Relaxed structures from a DFT study of Mn on Ga's site at the perfect basal screw dislocation in GaN (P63mc)

They can include metastable forms and reference structures, such as a clean host or a free molecule. Learned potentials proposed many of the starting structures, and made any amorphous part.

The defect in the dipole's cell (Ga287MnN288, net moment 4 μB), relaxed in r2SCAN:
576
Lattice="16.6421 -15.5336 1.5917 16.5744 15.5336 -1.592 0 0 12.7345" pbc="T T T"
N 23.269 7.44 -0.699
Ga 10.367 8.077 -0.618
N 12.208 7.447 -0.471
Ga 21.432 8.09 -0.526
N 21.436 10.042 -0.5
Ga 12.213 10.663 -0.478
N 21.433 4.867 -0.422
Ga 12.22 5.497 -0.416
N 17.738 7.457 -0.413
Ga 15.898 8.09 -0.4
N 15.9 10.04 -0.398
Ga 17.739 10.679 -0.397
Ga 21.408 2.913 -0.277
N 15.905 4.864 -0.317
Ga 17.741 5.506 -0.333
N 17.735 12.629 -0.32
Ga 15.896 13.264 -0.292
N 12.203 2.262 -0.186
Ga 15.893 2.914 -0.152
N 17.726 2.274 -0.149
N 15.928 -0.318 0.134
Ga 17.758 0.328 0.107
N 21.455 -0.329 0.197
Ga 12.24 0.317 0.179
N 3.86 2.274 0.211
Ga 29.747 2.912 0.199
N 17.767 -2.903 0.326
Ga 15.929 -2.268 0.298
Ga 23.271 0.31 0.29
N 12.245 -2.918 0.388
Ga 21.464 -2.28 0.425
N 10.429 -0.324 0.376
N 26.009 2.236 0.353
Ga 10.412 -2.268 0.53
N 10.404 -5.5 0.649
Ga 7.609 2.903 0.565
N 7.612 4.853 0.617
Ga 26.049 5.485 0.619
Ga 23.309 -4.859 0.673
N 23.299 -2.908 0.662
Ga 6.7 -4.848 0.933
Ga 24.202 8.084 0.872
N 27.016 -5.508 0.956
N 6.69 -2.894 0.962
Ga 24.219 2.882 0.979
N 24.217 4.835 0.955
Ga 9.443 5.487 0.969
N 9.431 7.439 0.959
Ga 27.029 -2.28 1.083
N 20.501 7.457 1.08
Ga 13.135 8.084 1.129
N 13.139 10.032 1.119
Ga 20.504 10.678 1.109
N 28.861 -2.924 1.216
Ga 4.854 -2.271 1.174
N 9.392 2.248 1.244
N 13.146 4.858 1.199
Ga 20.502 5.508 1.171
N 14.975 7.452 1.192
Ga 18.661 8.093 1.172
N 18.664 10.044 1.185
Ga 14.976 10.674 1.196
N 27.055 -0.336 1.252
Ga 6.644 0.35 1.319
N 18.665 4.871 1.265
Ga 14.982 5.502 1.261
N 14.976 12.623 1.285
Ga 18.658 13.267 1.28
N 4.837 -0.32 1.392
Ga 28.859 0.315 1.428
N 20.472 2.271 1.361
Ga 13.135 2.911 1.396
Ga 18.648 2.92 1.42
N 32.538 -0.319 1.465
Ga 1.15 0.328 1.486
N 14.968 2.27 1.455
N 15.005 -13.264 1.728
N 18.688 -0.316 1.725
Ga 14.999 0.322 1.707
Ga 20.513 0.336 1.735
Ga 18.68 -12.612 1.755
N 13.175 -0.323 1.785
N 28.815 2.262 1.781
Ga 4.794 2.926 1.843
N 18.697 -10.662 1.914
Ga 15.016 -10.031 1.922
N 15.007 -2.909 1.906
Ga 18.693 -2.267 1.909
Ga 26.986 2.904 1.944
N 13.18 -10.675 1.985
Ga 20.534 -10.021 2.003
N 15.008 -8.081 1.993
Ga 18.694 -7.439 2.011
N 18.697 -5.489 2.002
Ga 15.009 -4.858 1.993
N 20.53 -2.903 2.02
Ga 13.17 -2.272 1.953
Ga 9.445 0.319 1.959
N 6.589 2.242 2.028
N 20.534 -8.073 2.101
Ga 13.168 -7.448 2.059
N 13.171 -5.499 2.073
Ga 20.538 -4.855 2.079
N 24.304 -0.324 2.055
N 9.463 -8.095 2.228
N 9.462 -2.906 2.163
N 26.994 4.849 2.172
Ga 6.663 5.49 2.199
Ga 24.236 -7.451 2.312
N 24.243 -5.497 2.287
Ga 9.472 -4.856 2.253
Ga 24.252 -2.266 2.259
N 7.634 -5.495 2.502
Ga 26.082 -4.864 2.533
Ga 7.64 -2.256 2.543
N 23.27 7.439 2.483
N 26.075 -2.914 2.631
N 10.387 4.85 2.601
Ga 23.271 5.483 2.56
Ga 10.365 8.081 2.565
N 23.198 2.238 2.715
N 12.206 7.449 2.713
Ga 21.432 8.089 2.657
N 21.436 10.042 2.684
Ga 12.209 10.667 2.705
N 3.921 -2.903 2.765
Ga 29.781 -2.274 2.834
N 7.687 -0.313 2.757
Ga 26.059 0.314 2.838
Ga 10.377 2.907 2.834
N 21.429 4.875 2.763
Ga 12.219 5.499 2.768
N 17.737 7.458 2.771
Ga 15.897 8.091 2.784
N 15.899 10.041 2.786
Ga 17.738 10.679 2.786
Ga 21.402 2.924 2.915
N 15.904 4.865 2.867
Ga 17.739 5.508 2.851
N 17.733 12.63 2.864
Ga 15.894 13.265 2.893
N 29.788 -0.325 3.006
Ga 3.901 0.339 3.034
N 12.203 2.262 2.998
N 17.723 2.274 3.034
Ga 15.891 2.915 3.032
N 2.077 -0.317 3.052
Ga 31.611 0.322 3.075
N 17.759 -13.26 3.325
Ga 15.928 -12.619 3.335
N 15.927 -0.318 3.316
Ga 17.756 0.328 3.289
N 21.445 -0.319 3.385
Ga 12.239 0.317 3.362
N 3.86 2.275 3.395
Ga 29.745 2.912 3.381
N 15.938 -10.669 3.5
Ga 17.774 -10.025 3.512
N 17.768 -2.903 3.509
Ga 15.929 -2.268 3.481
Ga 23.246 0.355 3.467
N 26.003 2.246 3.533
N 21.463 -10.657 3.596
Ga 12.252 -10.034 3.6
N 17.771 -8.075 3.596
Ga 15.931 -7.442 3.585
N 15.934 -5.493 3.587
Ga 17.772 -4.853 3.584
N 12.245 -2.918 3.571
Ga 21.463 -2.271 3.611
N 10.429 -0.324 3.559
N 12.239 -8.084 3.657
Ga 21.465 -7.441 3.708
N 21.47 -5.488 3.688
Ga 12.243 -4.865 3.67
Ga 10.412 -2.268 3.713
Ga 7.609 2.904 3.749
Ga 10.398 -7.451 3.805
N 10.403 -5.499 3.832
N 23.299 -2.892 3.842
N 7.612 4.853 3.8
Ga 26.052 5.494 3.802
N 23.302 -8.09 3.882
Ga 23.309 -4.847 3.855
N 27.012 -5.502 4.138
Ga 6.7 -4.848 4.115
N 6.69 -2.893 4.145
N 24.221 4.855 4.143
N 9.429 7.444 4.143
Ga 24.202 8.087 4.054
Ga 24.218 2.908 4.178
Ga 9.443 5.491 4.152
Ga 27.02 -2.27 4.263
N 20.5 7.462 4.264
Ga 13.133 8.087 4.312
N 13.135 10.036 4.303
Ga 20.504 10.679 4.292
N 28.853 -2.919 4.398
Ga 4.854 -2.271 4.357
N 27.036 -0.325 4.424
N 9.392 2.248 4.428
N 13.146 4.86 4.383
N 18.662 4.873 4.449
Ga 14.981 5.503 4.445
Ga 20.498 5.514 4.355
N 14.974 7.453 4.376
Ga 18.66 8.095 4.355
N 18.664 10.045 4.369
Ga 14.973 10.675 4.38
Ga 6.644 0.351 4.502
N 20.465 2.276 4.548
N 14.97 12.625 4.469
Ga 18.658 13.267 4.463
N 4.838 -0.32 4.576
Ga 28.847 0.317 4.608
N 14.967 2.271 4.639
Ga 13.134 2.912 4.58
Ga 18.642 2.922 4.605
N 32.535 -0.319 4.65
Ga 1.147 0.328 4.67
N 15.004 -13.263 4.911
Ga 18.68 -12.612 4.939
N 18.681 -0.316 4.907
Ga 14.998 0.322 4.89
Ga 20.501 0.342 4.923
N 13.174 -0.323 4.968
N 28.813 2.264 4.962
Ga 4.794 2.927 5.027
N 18.698 -10.661 5.098
Ga 15.016 -10.031 5.105
N 15.007 -2.909 5.089
Ga 13.17 -2.272 5.136
Ga 18.691 -2.266 5.093
Ga 9.445 0.319 5.143
Ga 26.987 2.911 5.122
N 13.18 -10.674 5.168
Ga 20.535 -10.02 5.187
N 15.008 -8.081 5.176
Ga 13.168 -7.447 5.242
Ga 18.695 -7.438 5.195
N 18.698 -5.488 5.186
Ga 15.009 -4.858 5.176
N 20.53 -2.899 5.203
N 24.295 -0.308 5.247
N 6.589 2.242 5.211
N 20.534 -8.071 5.285
N 13.171 -5.498 5.256
Ga 20.539 -4.852 5.263
N 9.463 -2.905 5.346
N 9.465 -8.088 5.411
Ga 9.472 -4.855 5.436
Ga 24.248 -2.251 5.445
N 26.997 4.855 5.354
Ga 6.663 5.491 5.381
Ga 24.235 -7.444 5.496
N 24.24 -5.487 5.471
N 7.634 -5.492 5.684
Ga 26.079 -4.856 5.716
Ga 7.64 -2.256 5.727
Ga 23.269 5.498 5.743
N 23.268 7.45 5.667
Ga 10.363 8.086 5.749
N 26.07 -2.906 5.813
N 10.387 4.851 5.784
Ga 21.43 8.094 5.841
N 3.921 -2.902 5.948
N 7.687 -0.312 5.94
N 23.193 2.257 5.895
N 21.428 4.883 5.945
N 12.204 7.451 5.897
N 21.435 10.046 5.868
Ga 12.206 10.67 5.889
Ga 29.773 -2.273 6.018
Ga 26.049 0.329 6.017
Ga 10.377 2.907 6.017
Ga 12.218 5.5 5.951
Ga 17.739 5.509 6.036
N 17.737 7.459 5.954
Ga 15.897 8.091 5.967
N 15.899 10.041 5.968
Ga 17.738 10.68 5.97
N 17.734 12.631 6.046
Ga 21.395 2.933 6.098
N 15.903 4.865 6.05
Ga 15.895 13.266 6.075
N 2.078 -0.316 6.234
N 29.774 -0.323 6.189
Ga 3.901 0.339 6.217
N 12.203 2.262 6.182
N 17.72 2.275 6.219
Ga 15.89 2.915 6.216
Ga 31.603 0.321 6.258
N 17.757 -13.259 6.508
Ga 15.926 -12.619 6.518
N 15.923 -0.318 6.499
Ga 12.24 0.317 6.546
Ga 17.751 0.328 6.473
N 21.434 -0.314 6.564
Ga 23.219 0.386 6.644
N 3.86 2.275 6.578
Ga 29.743 2.912 6.563
N 15.938 -10.669 6.684
Ga 17.774 -10.025 6.695
N 17.766 -2.904 6.691
Ga 15.928 -2.267 6.665
N 10.429 -0.324 6.743
N 26.002 2.259 6.709
N 21.463 -10.657 6.779
Ga 12.254 -10.032 6.783
N 12.24 -8.082 6.841
N 17.771 -8.075 6.779
Ga 15.931 -7.442 6.768
N 15.933 -5.493 6.77
Ga 17.772 -4.853 6.768
N 12.245 -2.917 6.755
Ga 21.459 -2.264 6.797
Ga 21.466 -7.438 6.891
N 21.473 -5.484 6.871
Ga 12.244 -4.864 6.853
Ga 10.413 -2.268 6.897
Ga 7.609 2.904 6.932
Ga 10.4 -7.446 6.988
N 10.404 -5.496 7.015
Ga 23.31 -4.836 7.043
N 23.302 -2.872 7.035
N 7.612 4.853 6.983
Ga 26.055 5.501 6.983
N 23.302 -8.089 7.065
Ga 24.202 8.089 7.239
N 27.008 -5.494 7.323
Ga 6.7 -4.848 7.299
N 6.69 -2.893 7.329
Ga 24.22 2.931 7.349
N 24.224 4.875 7.319
Ga 9.442 5.49 7.335
N 9.429 7.443 7.325
Ga 27.009 -2.266 7.448
N 20.5 7.463 7.449
Ga 4.854 -2.271 7.541
Ga 20.499 5.515 7.54
Ga 13.134 8.087 7.495
Ga 18.66 8.095 7.539
N 13.137 10.036 7.484
Ga 20.504 10.68 7.477
N 28.844 -2.914 7.584
N 27.007 -0.319 7.615
N 9.392 2.248 7.611
N 13.146 4.86 7.566
N 18.663 4.872 7.632
Ga 14.981 5.503 7.629
N 14.974 7.453 7.559
N 18.664 10.046 7.552
Ga 14.975 10.675 7.562
Ga 18.658 13.267 7.646
Ga 6.644 0.35 7.686
N 20.463 2.272 7.728
N 14.974 12.625 7.65
N 4.838 -0.32 7.759
N 32.536 -0.318 7.829
Ga 28.835 0.316 7.795
N 14.967 2.271 7.823
Ga 13.134 2.912 7.764
Ga 18.643 2.92 7.789
Ga 1.148 0.328 7.851
N 15.001 -13.264 8.094
Ga 18.679 -12.612 8.122
N 18.672 -0.317 8.086
Ga 14.999 0.322 8.075
Ga 20.503 0.331 8.12
N 28.811 2.263 8.145
N 13.174 -0.323 8.153
Ga 4.794 2.926 8.21
N 18.697 -10.661 8.281
Ga 15.015 -10.031 8.288
N 15.008 -2.909 8.273
Ga 13.17 -2.271 8.32
Ga 18.691 -2.265 8.276
Ga 9.445 0.319 8.326
Ga 26.988 2.914 8.3
N 13.18 -10.674 8.352
Ga 20.534 -10.02 8.369
N 15.008 -8.081 8.36
Ga 13.168 -7.446 8.426
Ga 18.694 -7.438 8.378
N 13.171 -5.498 8.44
N 18.696 -5.489 8.369
Ga 15.009 -4.858 8.36
Ga 20.537 -4.853 8.446
N 20.527 -2.905 8.383
N 6.589 2.242 8.395
N 20.534 -8.072 8.467
N 9.463 -2.905 8.53
N 24.26 -0.254 8.481
N 26.995 4.856 8.536
N 9.467 -8.082 8.594
Ga 9.472 -4.855 8.621
Ga 6.663 5.489 8.565
Ga 24.234 -7.446 8.678
N 24.239 -5.49 8.653
Ga 24.222 -2.237 8.66
N 7.634 -5.491 8.869
Ga 26.073 -4.849 8.901
Ga 7.64 -2.256 8.911
Ga 23.272 5.496 8.925
N 23.269 7.448 8.852
Ga 10.365 8.082 8.929
N 26.055 -2.891 9.001
N 23.222 2.273 9.022
N 10.387 4.85 8.967
Ga 21.431 8.093 9.026
N 3.921 -2.901 9.132
N 7.687 -0.312 9.124
N 21.432 4.877 9.128
Ga 12.219 5.499 9.134
N 12.206 7.449 9.079
N 17.738 7.458 9.138
N 21.435 10.045 9.052
Ga 12.211 10.668 9.071
Ga 29.778 -2.271 9.199
Ga 26.059 0.337 9.243
Ga 10.377 2.907 9.201
N 15.904 4.865 9.234
Ga 17.74 5.508 9.219
Ga 15.897 8.091 9.151
N 15.9 10.041 9.152
Ga 17.738 10.68 9.154
N 17.735 12.63 9.23
Ga 21.408 2.924 9.266
Ga 15.896 13.265 9.258
N 2.077 -0.316 9.417
N 29.784 -0.322 9.364
Ga 3.901 0.339 9.4
Ga 31.609 0.322 9.437
N 12.203 2.262 9.365
N 17.722 2.274 9.404
Ga 15.892 2.914 9.4
N 17.757 -13.259 9.691
Ga 15.926 -12.619 9.701
N 15.926 -0.318 9.685
N 21.433 -0.325 9.727
Ga 12.24 0.317 9.73
Ga 17.755 0.326 9.657
Ga 29.743 2.912 9.748
Ga 15.929 -2.268 9.849
N 3.86 2.274 9.762
N 15.937 -10.669 9.867
Ga 17.773 -10.025 9.879
N 12.245 -2.917 9.939
N 17.767 -2.903 9.876
N 10.429 -0.324 9.927
Mn 23.308 0.446 9.932
N 26.022 2.26 9.9
N 21.463 -10.657 9.963
Ga 12.254 -10.032 9.966
N 12.24 -8.082 10.025
N 17.771 -8.076 9.963
Ga 15.931 -7.442 9.952
N 15.933 -5.493 9.954
Ga 12.244 -4.864 10.037
Ga 17.772 -4.853 9.951
Ga 21.454 -2.253 9.977
Ga 21.464 -7.443 10.075
N 21.467 -5.492 10.055
Ga 10.413 -2.268 10.081
Ga 7.609 2.903 10.115
N 23.301 -8.091 10.247
Ga 10.4 -7.447 10.173
N 10.404 -5.497 10.2
Ga 23.304 -4.849 10.225
N 23.289 -2.897 10.222
N 7.612 4.853 10.167
Ga 26.057 5.493 10.169
Ga 24.202 8.086 10.424
N 27.013 -5.5 10.498
Ga 6.7 -4.848 10.484
N 6.69 -2.893 10.513
Ga 24.239 2.916 10.515
N 24.222 4.856 10.507
Ga 9.443 5.489 10.519
N 9.432 7.441 10.508
Ga 27.024 -2.268 10.634
N 20.501 7.458 10.632
Ga 4.854 -2.271 10.725
N 13.146 4.859 10.749
Ga 20.502 5.508 10.723
N 14.975 7.452 10.743
Ga 13.134 8.084 10.678
Ga 18.662 8.093 10.723
N 13.138 10.033 10.667
N 18.664 10.044 10.736
Ga 14.976 10.674 10.746
Ga 20.504 10.679 10.661
N 28.857 -2.919 10.764
N 27.058 -0.325 10.794
N 9.392 2.248 10.795
N 18.665 4.871 10.815
Ga 14.982 5.502 10.813
N 14.977 12.623 10.835
Ga 18.658 13.267 10.83
N 4.838 -0.32 10.943
Ga 6.644 0.35 10.869
N 20.474 2.272 10.906
Ga 13.135 2.911 10.947
N 32.536 -0.318 11.012
Ga 1.149 0.328 11.035
Ga 28.862 0.318 10.978
N 14.968 2.27 11.007
Ga 18.649 2.919 10.97
N 15.001 -13.263 11.278
Ga 18.679 -12.612 11.306
N 13.175 -0.323 11.337
N 18.684 -0.316 11.278
Ga 15 0.322 11.259
Ga 20.517 0.328 11.273
N 28.818 2.263 11.333
Ga 4.794 2.926 11.394
N 13.179 -10.674 11.535
N 18.697 -10.662 11.465
Ga 15.015 -10.031 11.472
N 15.008 -8.081 11.544
Ga 15.009 -4.858 11.544
N 15.008 -2.909 11.457
Ga 13.17 -2.272 11.504
Ga 18.692 -2.266 11.46
Ga 9.445 0.319 11.51
Ga 26.991 2.902 11.502
Ga 20.534 -10.022 11.553
Ga 13.168 -7.447 11.61
Ga 18.694 -7.439 11.562
N 13.171 -5.499 11.624
N 18.696 -5.49 11.553
Ga 20.537 -4.855 11.629
N 20.527 -2.905 11.57
N 24.37 -0.368 11.649
N 6.589 2.242 11.579
N 20.533 -8.074 11.651
N 9.463 -2.906 11.714
N 26.995 4.848 11.724
Ga 6.663 5.488 11.749
N 9.465 -8.09 11.779
N 24.244 -5.497 11.835
Ga 9.472 -4.856 11.805
Ga 24.267 -2.284 11.826
Ga 24.236 -7.451 11.861
N 7.634 -5.493 12.053
Ga 26.087 -4.87 12.084
Ga 7.64 -2.256 12.095
Ga 23.271 5.486 12.114
N 26.091 -2.928 12.185
N 23.2 2.2 12.232
N 10.388 4.85 12.151
N 3.921 -2.902 12.316
N 7.687 -0.313 12.308
Ga 29.781 -2.275 12.384
Ga 26.076 0.29 12.41
Ga 10.377 2.906 12.384
N 2.077 -0.316 12.601
N 29.79 -0.325 12.554
Ga 3.901 0.339 12.584
Ga 31.613 0.321 12.624
N 17.757 -13.26 12.875
Ga 15.926 -12.619 12.884
N 15.937 -10.669 13.051
N 21.463 -10.657 13.147
Ga 17.773 -10.025 13.063
N 17.771 -8.076 13.147
Ga 15.931 -7.442 13.136
N 15.933 -5.493 13.138
Ga 17.772 -4.853 13.135
Ga 12.253 -10.035 13.152
N 12.239 -8.085 13.209
N 21.468 -5.492 13.238
Ga 12.244 -4.865 13.221
Ga 21.464 -7.444 13.258
N 23.302 -8.092 13.432
Ga 10.399 -7.451 13.358
